scalar-relativistic r²SCAN run on isolated Cl⁰–Cl⁰ atom pair, lowest electronic state found, head-on collision, by centre-of-mass energy (remark: not checked against measurements) finished: minimum interatomic separation R_min in a collision at 1000 eV = 0.4398 Å, minimum interatomic separation R_min in a collision at 3000 eV = 0.2783 Å
scalar-relativistic MP2 run on an isolated pair of neutral Al and Cu atoms, lowest electronic state found, head-on collision, by centre-of-mass energy (remark: not checked against measurements) finished: minimum interatomic separation R_min in a collision at 1000 eV = 0.4519 Å, minimum interatomic separation R_min in a collision at 3000 eV = 0.2996 Å
scalar-relativistic Hartree-Fock run on N–Hf pair (neutral atoms, isolated), lowest electronic state found, head-on collision, by centre-of-mass energy (remark: not checked against measurements) finished: minimum interatomic separation R_min in a collision at 300 eV = 0.657 Å, minimum interatomic separation R_min in a collision at 1000 eV = 0.4557 Å, minimum interatomic separation R_min in a collision at 3000 eV = 0.3067 Å
scalar-relativistic MP2 run on Zr–Mo pair (neutral atoms, isolated), lowest electronic state found, head-on collision, by centre-of-mass energy (remark: not checked against measurements) finished: minimum interatomic separation R_min in a collision at 100 eV = 1.116 Å, minimum interatomic separation R_min in a collision at 300 eV = 0.903 Å, minimum interatomic separation R_min in a collision at 1000 eV = 0.661 Å
scalar-relativistic r²SCAN run on Zr–Pb pair (neutral atoms, isolated), lowest electronic state found, head-on collision, by centre-of-mass energy (remark: not checked against measurements) finished: minimum interatomic separation R_min in a collision at 300 eV = 0.992 Å, minimum interatomic separation R_min in a collision at 1000 eV = 0.741 Å, minimum interatomic separation R_min in a collision at 3000 eV = 0.538 Å
scalar-relativistic LDA run on an isolated pair of neutral Se and Pt atoms, lowest electronic state found, head-on collision, by centre-of-mass energy (remark: not checked against measurements) finished: minimum interatomic separation R_min in a collision at 300 eV = 0.924 Å, minimum interatomic separation R_min in a collision at 1000 eV = 0.685 Å, minimum interatomic separation R_min in a collision at 3000 eV = 0.506 Å
scalar-relativistic Hartree-Fock run on B–Ca pair (neutral atoms, isolated), lowest electronic state found, head-on collision, by centre-of-mass energy (remark: not checked against measurements) finished: minimum interatomic separation R_min in a collision at 1000 eV = 0.3028 Å, minimum interatomic separation R_min in a collision at 3000 eV = 0.176 Å
scalar-relativistic ωB97M-V run on H–Sr pair (neutral atoms, isolated), lowest electronic state found, head-on collision, by centre-of-mass energy (remark: not checked against measurements) finished: minimum interatomic separation R_min in a collision at 1 eV = 1.453 Å, minimum interatomic separation R_min in a collision at 3 eV = 1.309 Å, minimum interatomic separation R_min in a collision at 10 eV = 1.047 Å, minimum interatomic separation R_min in a collision at 30 eV = 0.773 Å, minimum interatomic separation R_min in a collision at 100 eV = 0.516 Å, minimum interatomic separation R_min in a collision at 300 eV = 0.3205 Å
scalar-relativistic r²SCAN run on an isolated pair of neutral Li and Ar atoms, lowest electronic state found, head-on collision, by centre-of-mass energy (remark: not checked against measurements) finished: minimum interatomic separation R_min in a collision at 1000 eV = 0.2377 Å, minimum interatomic separation R_min in a collision at 3000 eV = 0.1243 Å
scalar-relativistic PBE0 run on S–Se pair (neutral atoms, isolated), lowest electronic state found, head-on collision, by centre-of-mass energy (remark: not checked against measurements) finished: minimum interatomic separation R_min in a collision at 1 eV = 1.601 Å, minimum interatomic separation R_min in a collision at 3 eV = 1.548 Å, minimum interatomic separation R_min in a collision at 10 eV = 1.428 Å, minimum interatomic separation R_min in a collision at 30 eV = 1.249 Å, minimum interatomic separation R_min in a collision at 100 eV = 0.990 Å, minimum interatomic separation R_min in a collision at 300 eV = 0.734 Å
scalar-relativistic CCSD(T) run on Si–Hg pair (neutral atoms, isolated), lowest electronic state found, head-on collision, by centre-of-mass energy (remark: not checked against measurements) finished: minimum interatomic separation R_min in a collision at 1 eV = 2.014 Å, minimum interatomic separation R_min in a collision at 3 eV = 1.844 Å, minimum interatomic separation R_min in a collision at 10 eV = 1.598 Å, minimum interatomic separation R_min in a collision at 30 eV = 1.343 Å, minimum interatomic separation R_min in a collision at 100 eV = 1.066 Å, minimum interatomic separation R_min in a collision at 300 eV = 0.828 Å
scalar-relativistic ωB97M-V run on C–Ta pair (neutral atoms, isolated), lowest electronic state found, head-on collision, by centre-of-mass energy (remark: not checked against measurements; lacks spin-orbit coupling, which matters here) finished: minimum interatomic separation R_min in a collision at 1 eV = 1.338 Å, minimum interatomic separation R_min in a collision at 3 eV = 1.296 Å, minimum interatomic separation R_min in a collision at 10 eV = 1.196 Å, minimum interatomic separation R_min in a collision at 30 eV = 1.045 Å, minimum interatomic separation R_min in a collision at 100 eV = 0.835 Å